DFT results

vdW-DF-cx gives fluorite-type strontium fluoride a calculated minimum direct band gap of 7.14 eV.
AM05 predicts that cubic K<sub>2</sub>Cd(CN)<sub>4</sub> (potassium tetracyanocadmate) (space group Fd-3m, no. 227) has an elastic modulus C<sub>33</sub> of 19.5 GPa, an elastic modulus C<sub>44</sub> of 3.2 GPa and an elastic modulus C<sub>66</sub> of 3.2 GPa.
Experimentally, Li(H2SeO3)(HSeO3) (Pc) has an optical gap of 4.9 eV (single crystal, 298 K, approximate value, optical absorption edge). DFT (LDA) predicts that Li(H2SeO3)(HSeO3) (space group Pc) has a calculated VBM–CBM gap of 4.39 eV.
As measured, Ca5(PO4)3F (P63/m) has a C33 of 180.5 GPa (fluorapatite, sonic velocity), a C44 of 42.51 GPa (fluorapatite, single crystal, 298 K, natural Durango crystal, adiabatic, ultrasonic pulse superposition) and a C66 of 49.5 GPa (fluorapatite, sonic velocity). PBE0 predicts that fluorapatite (calcium fluoride phosphate) has an elastic modulus C<sub>33</sub> of 182 GPa, an elastic modulus C<sub>44</sub> of 34.6 GPa and an elastic modulus C<sub>66</sub> of 49.5 GPa.